First-principles data

compound; system; functional; remark; result
adsorbate-free Ti (0001) facet; "surface Ti atom (bonded to H and 9 Ti, and to Si of the adsorbate; 0.1 Å above the adsorbate-free surface's top heavy atom) beside the adsorbed product of the step SiH4 → SiH3* + H*, areal coverage of 0.84 per square nanometer"; r2SCAN on r2SCAN+rVV10 geometries; the product may have lower forms; "ground-state Bader charge of Ti 0.51 e; q_Bader(Ti) with the core hole (hole charge included) -0.13 e"
a-Ta2O5 between two TiN(001) contacts (5.2 extra O/nm²); "Ti atom (bonded to 5 N at 1.93 to 2.13 Å; 2.2 Å from the defect's centre; in the electrode's outer plane) at an O vacancy (1.9 Å into the amorphous Ta2O5 from the electrode's outer plane) in a stack"; r2SCAN; "one small model of the interface; a lower structure may be missing"; ground-state Bader charge of Ti 1.94 e